Computed values

Within LAK + Landauer transport, P at the Σ3 (112)[11̄0] CTB in BCC Mo (substitutional (Mo replaced), solute loading 8.22 atoms per nm²) (remark: the same calculation in r2SCAN missed its lab check on pure metals' clean boundaries; the solute changed the boundary's structure; may not be converged) is found to have a Δγ_GB (specific resistance change from the clean GB) of 0.485 fΩ m², a Sharvin-corrected specific resistance of 1.16 fΩ m², an electron reflection coefficient R (mean) of 57.2 % and a Landauer conductance divided by cross-sectional area of 0.4929 ×10¹⁵ S/m².